According to DFT-PBEsol, the (11-20) surface plane of magnesium tin nitride [R3m, No. 160] (5.1 Å film) has a conduction band minimum below the vacuum level of 4.80 eV.
According to PBE+D3(BJ), Li substituting for Cd (LiCd) in ordered Cd<sub>0.5</sub>Hg<sub>0.5</sub>Br<sub>2</sub> [P-4m2, No. 115] (under +2% of biaxial strain in the (001) plane, 1 in 4) has a substitution energy of 0.23 eV.
According to DFT-PBE, a (001) film of AuSn4 (about 10 Å thick, with Sb for the outermost Sn) has a mean nearest-neighbor separation of 2.836 Å, a vertical height h between the lowest and highest atoms of 8.774 Å and a distance from a substituted site to the nearest host atom in the film of 2.758 Å.
At the rVV10 level, a sheet of 1T-TiSSe [P3m1] (1 layer) shows a vacuum work function of 5.51 eV.
According to revPBE, BaPbHfZrO<sub>6</sub> [Pmmm, No. 47] has an E<sub>form</sub> of -2.72 eV atom⁻¹.
At the Stillinger-Weber (force field) level, the (11-20) surface plane of ordered Cd<sub>0.5</sub>Zn<sub>0.5</sub>Se [P3m1, No. 156] (8.4 Å film) shows an E<sub>surf</sub> of 0.83 J m⁻².
According to DFT-PBEsol, the (100) surface of HfNiSi2 [Pmn21] (3.8 Å film) has an E<sub>surf</sub> of 1.71 J m⁻².
At the DFT-r2SCAN level, a neutral In vacancy (site 1 of 2) in In2GaSb3 [P3m1] (24-atom cell) shows a density of states within about 0.4 eV of the Fermi energy of 0.359 states/eV per atom.
At the RPBE+D3 level, a 2D slab of arsenic triselenide (remark: doubtful: it includes the strain energy of another functional's geometry) shows an E<sub>form</sub> of 0.00 eV atom⁻¹.
At the WC level, Bi substituting for W (BiW) in a sheet of WSeTe (1 in 12) shows a conduction band minimum below the vacuum level of 4.78 eV.
According to rev-vdW-DF2, Ti substituting for Nb (TiNb) in AlB2-type niobium diboride [P6/mmm, No. 191] (under +1.2% of biaxial strain in the (0001) plane, 1 in 8) (remark: doubtful: it includes the strain energy of another functional's geometry) has a substitution energy of -1.13 eV.
According to HSE06@PBE, a 2D slab of ZrSn<sub>2</sub>S<sub>6</sub> [C2/m, No. 12] (1 layer) has an ionisation energy of 7.23 eV.